DFT-PBEsol gives the (010) surface plane of CuPtLa3 [C2/m, monoclinic] (4.0 Å slab) an electronic density of states near the Fermi level (within about 0.2 eV) of 1.388 states/eV per atom. DFT (LDA) gives CoMgK2H6 [P-3m1, trigonal] an electronic density of states near the Fermi level (within about 0.2 eV) of 0.296 states/eV per atom.